Calculated properties

| formula | space group | theory | remark | mixing energy relative to MgLaZn2In and MgYZn2In in the F222 structure [meV atom⁻¹] |
|---|---|---|---|---|
| Mg3LaY2Zn6In3 | C2 | vdW-DF-cx | doubtful: it includes the strain energy of another functional's geometry | 1.755 |
| Mg3La2YZn6In3 | #22 | vdW-DF-cx | doubtful: it includes the strain energy of another functional's geometry | 2.786 |